Computed values

Within r2SCAN, tetragonal CsK$_{2}$AsO$_{4}$ [No. 121] (+1% [110] uniaxial strain) is found to have an energy relative to the unstrained cell of 0.074 meV/atom and a uniaxial stress, positive in tension of 0.153 GPa.
hexagonal SnTe$_{2}$ [No. 186] (-3% biaxial strain in (0001), no Poisson relaxation) was studied in LDA (VWN) (remark: doubtful), where its density of states within about 0.2 eV of the Fermi level equals 0.513 states/eV per atom.
Within r2SCAN, YAgPb [P63/mmc] is found to have a volume of 24.8 Å³ per atom.
Within r2SCAN, triclinic CaMg$_{2}$CdTe$_{3}$Se [No. 1] is found to have a mean electron mass of 0.36 electron masses.